Compound & Space group & System & Theory & Median free path (heat carriers) [nm] & Median speed (heat carriers) [km/s] & Median lifetime (heat carriers) [ps] \\
\hline
Cr$_2$Sr$_3$Ge$_3$O$_{12}$ garnet & - & absolute temperature 600 K & r2SCAN+U & 41 & 3.5 & 11 \\
CuCr$_3$P$_4$O$_{16}$ & Pm, monoclinic & absolute temperature 600 K & r2SCAN+U & 30 & 3.8 & 7.9 \\
Sc$_3$AsTe$_3$ & P2$_1$/m, monoclinic & absolute temperature 300 K & r2SCAN+rVV10 & 42 & 1.8 & 23 \\
anti-PbCl2-type rubidium sulfide & - & absolute temperature 300 K & r2SCAN+rVV10 & 5.9 & 1.4 & 4.2 \\
rhombohedral NdOF & R-3m & at 300 K & r2SCAN & 30 & 2.9 & 10 \\
Ir3Ge7 & Im-3m & at 300 K & r2SCAN & 61 & 2.8 & 16 \\
ytterbium thioaluminate & Cccm, orthorhombic & absolute temperature 300 K & r2SCAN & 10 & 2.5 & 3.6 \\
Bi$_2$CaSr$_2$ & P$\bar{3}$m1, trigonal & absolute temperature 600 K & r2SCAN+rVV10 & 8.8 & 1.7 & 4.8 \\
Bi$_2$RuNiZr$_2$ & I$\bar{4}$2d, tetragonal & absolute temperature 600 K & r2SCAN & 34 & 2.3 & 14 \\
Lu6UO12 & R-3 & at 600 K & r2SCAN & 34 & 2.6 & 10 \\
BaAl4S7 & Pmn21 & at 300 K & r2SCAN & 2.6 & 1.5 & 2.1 \\
Sm$_2$O$_2$Te & I4/mmm, tetragonal & absolute temperature 300 K & r2SCAN & 9.9 & 2.4 & 5.3 \\